Formula & Symmetry & Case & Functional & Calculated smallest direct gap [eV] \\
\hline
CdHgS2 & I-42d & (110) surface, 6.2 Å film & HSE06 & 2.184 \\
HfZr$_{2}$S$_{6}$ & P$\bar{3}$1m, #162 & two-dimensional (2D) nanosheet, 2-layer-thick film & HSE06+D3 & 2.414 \\